| crystal | case | theory | remark | result |
|---|---|---|---|---|
| diamond (C) | substitutional Al next to substitutional N, charge -1, spin 1/2, about Cs symmetry, nucleus: N with 2 C at 1.41 Å and 1 Al at 1.71 Å, part of the defect, 1.99 Å from the atom with the most spin | DFT-HSE06 | - | isotropic ¹⁴N hyperfine coupling a 114 MHz; axial ¹⁴N hyperfine coupling b (A∥ = a + 2b) 11.4 MHz; quadrupole coupling eQVzz/h of ¹⁴N 4.55 MHz; field-gradient asymmetry η 0.84; net spin on the atom (in its Voronoi cell) 0.210 electrons; net s spin on the atom (in its PAW sphere) 0.037 electrons |
| h-BN | Mg on the B site next to Mg on the B site, at the measured lattice, charge -1, spin 1/2, about C1 symmetry, nucleus: N with 2 B at 1.40 Å and 1 Mg at 1.94 Å, 2.73 Å from the atom with the most spin | PBEsol on HSE06 geometries | this charge is never the stable one | isotropic ¹⁴N hyperfine coupling a 14.9 MHz; axial ¹⁴N hyperfine coupling b (A∥ = a + 2b) 4.29 MHz; quadrupole coupling eQVzz/h of ¹⁴N -2.11 MHz; net spin on the atom (in its Voronoi cell) 0.081 electrons |